Simulation summary

formula & case & method & remark & vertical (+2 → +1) level relative to the valence band maximum of 4H-SiC [eV] & Franck-Condon relaxation energy in charge state +1 after the vertical transition from +2 [eV] & mass-weighted displacement ΔQ between charge states +2 and +1 [amu^½ Å] \\
\hline
V_O centre in the near-interface region of the SiO$_{2}$/4H-SiC(1$\bar{1}$00) system & 0.4 Å from interface 1 in a-SiO$_{2}$, coordinated by 2 Si & HSE06 & one site in one model; a metastable level; this method missed its lab check; includes rebonding & 2.04 & 1.40 & 11.0 \\